DFT results

Q: What does RPBE give for TiO₂ in P4₂/mnm (rutile type, tensile loading in the [100] direction, transverse and shear stresses relaxed) (remark: the same calculation in r2SCAN missed its lab check; in r2SCAN an instability sets in before the peak)?
A: The ideal strength in tension (first peak of the true stress vs. strain curve) is 24.4 GPa.

Q: What does HSE give for the N–B complex (NO–BSi) in sinoite (Si₂N₂O) (charge 0, spin 1, about C1 symmetry, nucleus: N with 1 B at 1.56 Å and 2 Si at 1.73 Å, 2.45 Å from the atom with the most spin)?
A: The isotropic ¹⁴N hfcc is 8.47 MHz, the ¹⁴N dipolar HFCC A_dip (A∥ = A_iso + 2A_dip) is 3.28 MHz, the ¹⁴N quadrupole coupling constant e²qQ/h is -2.01 MHz, the nuclear quadrupole coupling asymmetry η is 0.46, the net spin within the atom's Voronoi cell is 0.117 electrons and the l = 0 projected spin population in the atom's PAW sphere is 0.007 electrons.

Task: estimate the r²SCAN result for an O atom (bonded to 1 In and 2 Ga at 1.84 to 2.12 Å) in In-Ga-O in the amorphous phase (In:Ga at. ratio 3:1) (quenched sample no. 5, free of defects) (remark: such values missed their lab check; a learned potential made the glass).
Answer: NQCC C_Q for ¹⁷O 5.39 MHz and asymmetry parameter of the nuclear quadrupole interaction 0.52

Q: What does r2SCAN ΔSCF on r2SCAN+rVV10 geometries give for a Ru atom (in ORu; bonded to O, and to 2 Ta of the surface) of reacted RuO4 (split into ORu (on Ta) and 3 × O (on Ta)) on bare Ta(110) (coverage 0.81 per nm²) (remark: not checked against measurements; other products may be lower; less sure for a transition metal in a compound)?
A: The XPS chemical shift of Ru 3d5/2 vs. Ru bonded to 4 O in RuO₄(g) (adsorbate-free surface work function added) is -11.74 eV, the ruthenium 3d5/2 chemical shift (initial-state part, relative to ruthenium bonded to 4 O in RuO₄ vapour, after adding the work function of the surface without adsorbates) is -7.54 eV and the final-state (FS) term of the Ru 3d5/2 CLS (ref. Ru bound to 4 O in RuO₄ gas, adsorbate-free surface WF added) is -4.20 eV.

Q: What does transition-state theory on ωB97M-V//r2SCAN+rVV10 give for the reaction AsH2C(CH3)3(g) → AsHC(CH3)3* + H* (dissociative adsorption; AsHC(CH3)3 goes to the In atom and H to the P atom) at two bonded surface atoms (bare In and bare P) on (2×2) reconstruction of clean InP(111)A (1.80 nm² surface cell) (remark: r2SCAN+rVV10 missed its lab check on barriers)?
A: The lg(k/s⁻¹), adsorbed state → TS, at 400 °C is 3.8, the lg(k/s⁻¹), adsorbed state → TS, at 550 °C is 5.4 and the lg(k/s⁻¹), adsorbed state → TS, at 700 °C is 6.6.

Task: estimate the HSE result for N substituting for O, with H added, near the a-HfO₂/a-In₃GaZn₂O₈ interface (z = 6.4 Å into amorphous In₃GaZn₂O₈, with z = 0 at interface 1) (remark: one site in one model; the passivant doesn't stay bonded at the defect; its depth differs with its charge; this method missed its lab check).
Answer: Fermi-contact term A_iso for N-14, atom of highest spin density, q = +5 45.9 MHz

Q: What does PBE0-D3(BJ)/SMD//B3LYP-D4 give for the NH₃-assisted hydrolysis of the Si–Si bond in the silicon cluster model SiHF₂-SiH₃ in aqueous solution (3 added explicit waters, c(etchant) = 1 mol/L, associative path instead of the lowest path located) (remark: this method missed its lab check)?
A: The ΔG‡(25 °C, largest rise from reactants or any earlier minimum) is 56.8 kJ/mol.

Task: estimate the r2SCAN on r2SCAN+rVV10 geometries result for a surface N atom (bonded to 2 Si, and to Si of the adsorbate; 0.1 Å below the adsorbate-free surface's top heavy atom; one of 2 alike) beside intact adsorbed Si2Cl6 on bare β-Si3N4(0001) (coverage 0.67 per nm²) (remark: the surface is metastable, as it has a lower form; partly dissociated, with a bond stretched by over 18%; at best metastable, as a reacted form is lower).
Answer: ground-state Bader charge of N -2.23 e, Bader charge on core-ionised N, counting the hole's positive charge -1.69 e and peak-to-peak variation of the initial-state nitrogen 1s shift among like atoms 0.27 eV

Task: estimate the HSE06 on r2SCAN geometries result for a Zn atom (neighbours O at 1.94, 2.00 and 2.01 Å; H at 1.66 Å; nearest metal Zn at 2.95 Å; 1.66 Å from the defect) at interstitial H (charge -1; as H on metal; nearest metals Zn at 1.7 Å, Zn at 1.8 Å, Zn at 2.9 Å, Zn at 2.9 Å and In at 3.1 Å) in amorphous In-Ga-Zn oxide (In:Ga:Zn = 5:1:6) (remark: such values missed their lab check; a learned potential made the glass; usually not the lowest form at this charge).
Answer: ⁶⁷Zn quadrupole coupling C_Q (eQV_zz/h) 9.6 MHz and asymmetry parameter of the nuclear quadrupole interaction 0.44

Q: What does B3LYP-D4/C-PCM give for aqueous-phase OH⁻ attack cleaving the W–N linkage of the WO₂(OH)-NHWO₂OH cluster representing an oxidized tungsten nitride surface (with 3 extra water molecules treated explicitly, 1 mol L⁻¹ etchant, via hydrolysis) (remark: this method missed its lab check; the metal has fewer neighbors than in many solids, so may react far more easily than its film; the metal may hold too few waters; ωB97M-V's barriers on metals are below measured ones; forms with a further bridge, which can be much lower, were left out)?
A: The ΔG at 25 °C from the lower to the upper of the two points defining the ωB97M-V barrier is 5.8 kJ/mol.

Q: What does rev-vdW-DF2 give for c-CCHCHCHCHCH on RuAl(110) with mixed Al/Ru termination (remark: this method missed its lab check)?
A: The ΔE_form (ref. CH₄(g) and H₂(g)) is 5.53 eV.

Task: estimate the RPBE//r2SCAN+rVV10 result for the etch step (*Br)2(*PH)GaBr → the surface without it + GaBr3(g) (GaBr3 leaving; once the site has reacted with 3 HBr) on pristine GaP(110) surface (1.25 nm² surface cell) (remark: not checked against measurements; no saddle was found).
Answer: energy barrier 0.29 eV

Task: estimate the r2SCAN with half a core hole result for an O atom (neighbours Ga at 1.84 Å (which has 4 O), Ga at 1.85 Å (4 O), Ga at 1.97 Å (5 O)) in In-Ga-O in the amorphous phase (In:Ga at. ratio 1:5) (defect-free, melt-quenched sample 1, broadened by 1 eV, energy scale aligned to the experimental peak of ZnO) (remark: such values missed their lab check; a learned potential made the glass).
Answer: photon energy at which the O K-edge absorption cross section first reaches 0.25 Mb 533.03 eV, O K-edge XAS centroid (528–548 eV) 539.53 eV, O K-edge XAS peak position (1st of 2 peaks) 536.1 eV and O K-edge XAS peak position (peak 2 of 2) 540.0 eV

Task: estimate the r2SCAN+rVV10 result for Sn-doped orthorhombic Pbcn Hf₀.₅Zr₀.₅O₂ with 6.25% of cation sites doped (epitaxial constraint: polar phase (001), biaxial strain 0%, orientation of lowest energy for this phase, 1 SQS, Hf₁₅Zr₁₅Sn₂O₆₄).
Answer: ECN of Sn 5.9, average length of bonds to Sn 2.076 angstrom, ECN of Hf 5.9, average length of bonds to Hf 2.092 angstrom, ECN of Zr 5.8 and average length of bonds to Zr 2.108 angstrom

Task: estimate the HSE result for the N–Al complex (NO–AlZr) in ordered Hf₀.₅Zr₀.₅O₂ in Pc (polar orthorhombic phase, Hf and Zr in alternate (001) planes, charge -1, spin 1/2, on the O site with 1 Hf and 2 Zr at a mean 2.11 Å, about C1 symmetry, nucleus: Hf with 6 O at 2.02 to 2.32 Å and 1 N at 2.22 Å, 2.22 Å from the atom with the most spin) (remark: the isotropic part lacks core polarization).
Answer: isotropic component of the ¹⁷⁷Hf hyperfine tensor -20.9 MHz and ¹⁷⁷Hf dipolar HFC A_dip (A∥ = A_iso + 2A_dip) 0.62 MHz

Task: estimate the r²SCAN result for interstitial N at the threading mixed (a+c) dislocation in AlN in P63mc (Burgers vector 1/3⟨11-23⟩, line along [0001], glide plane (1-100), lowest core structure found, one defect per 10.0 Å of line) (remark: this method missed its lab check in Si; the core shifts or is rebuilt, so it depends on the defects' spacing; may not be converged with the cell's size).
Answer: segregation energy to the dislocation for charge state -1, sign chosen so that positive means attraction 4.76 eV, segregation energy to the dislocation for charge state +1, sign chosen so that positive means attraction 3.73 eV, segregation energy to the dislocation for charge state 0, sign chosen so that positive means attraction 4.13 eV and segregation energy to the dislocation for charge state -3, sign chosen so that positive means attraction 6.82 eV

Q: What does HISS give for Si occupying one C site near the interface between (112̄0)-oriented 4H-SiC and its SiO₂ overlayer (in 4H-SiC, 6.8 Å from interface 1, site coordinated by 4 Si) (remark: one site in one model; the same calculation in HSE06 missed its lab check)?
A: The (+1/0) charge transition level above the VBM of 4H-SiC is 0.42 eV.

Task: estimate the optB88-vdW on rev-vdW-DF2 geometries result for an ordered monolayer of the carboxylic acid C5H10O2 (R-COOH → RCOO* + ½ H2, R = butyl) on Ru(101̄0) (clean surface) (remark: this kind of calculation missed its lab check).
Answer: optimal packing density in terms of energy per molecule, comparing 3.49 and 4.36 4.36 molecules/nm²

Q: What does transition-state theory with Eckart tunneling on PW6B95-D3(BJ)//ωB97X-D3(BJ) give for the gas-phase reaction CpRu(CO)₂Et + HBr → Ru(C₂H₅)Br(CO)₂ + cyclopentadiene (remark: the same calculation in ωB97M-V missed its lab check on rates)?
A: The log10 k at 100 °C (high-pressure limit, k in cm³ molecule⁻¹ s⁻¹) is -30.1, the log10 k at 200 °C (high-pressure limit, k in cm³ molecule⁻¹ s⁻¹) is -26.7, the log10 k at 300 °C (high-pressure limit, k in cm³ molecule⁻¹ s⁻¹) is -24.4 and the log10 k at 400 °C (high-pressure limit, k in cm³ molecule⁻¹ s⁻¹) is -22.8.

Task: estimate the HISS result for an extra carbon atom in an interstitial position near the Al₂O₃/SiC(0001) boundary (4H polytype) (0.7 Å into the amorphous Al2O3 from interface 1, the Si face, (0001), of 4H-SiC against Al2O3, bonded to 1 C + 3 Si at charge +2, bonded to 4 Si at charge -2, Fermi level at the VBM of 4H-SiC, against graphite) (remark: one site in one model; the defect moves or rebonds away from this site; not checked against measurements).
Answer: ΔHf (q = 0) 4.88 eV

Q: What does GGA-PBEsol give for Ti diffusion along the Σ5(210)[001] symmetric tilt GB in bcc W (remark: the same calculation in r2SCAN missed its lab check)?
A: The diffusion barrier of the Ti_WV_W pair along [12̄0] is 3.68 eV and the diffusion barrier of the Ti interstitial or interstitialcy along [001] is 0.51 eV.

Q: What does r2SCAN ΔSCF give for an O atom (neighbours Ga at 1.81 Å (which has 4 O), Zn at 1.94 Å (4 O), In at 2.01 Å (5 O)) in amorphous In-Ga-Zn oxide (In:Ga:Zn = 1:4:1) (defect-free, quenched sample 3) (remark: not checked against measurements; a learned potential made the glass)?
A: The ΔEB(O 1s) with respect to the pristine-film O average is -0.49 eV.

Q: What does r2SCAN+rVV10 give for the etch step (*Si)SiCl3 + H2O(g) → *SiH + SiCl3(OH)(g) (H2O breaking the last Si-Si back bond; once the site has reacted with 2 Cl2) on Si(100)-(2×1), with one Cl on each dimer atom (1.18 nm² cell) (remark: this method missed its lab check on barriers; includes the strain of a crowded layer; may include the relief of strain in an etched pit; the saddle covers only part of the step; the saddle may be that of another motion)?
A: The energy barrier for the back reaction from the adsorbed product complex is 3.97 eV.

Task: estimate the DD-PBE0 on r2SCAN geometries result for a single interstitial Co atom in a-HfAl₂O₅ (q = 0, ensemble mean over amorphous models, lowest-energy site in each) (remark: not checked against measurements; a learned potential made the glass; the glass settled further in some cells).
Answer: solution energy relative to an isolated Co atom -1.04 eV